Computed values

1. Be$_2$CdTe$_5$Zn$_2$ (R3m): SevenNet-l3i5 (machine-learned potential) frequency of the lowest Γ-point optical mode (negative values denote imaginary frequencies) 25.94 cm⁻¹
2. damiaoite (In$_2$Pt): WC frequency of the lowest Γ-point optical mode (negative values denote imaginary frequencies) 132.4 cm⁻¹